## VCrCl4I2 (C2/m)
r2SCAN+rVV10 results
remark: not the ground state; doubtful: the cell and its end members may not have kept one structure
mixing energy relative to VCl2I and CrCl2I in the Cmcm structure: 9.306 meV atom⁻¹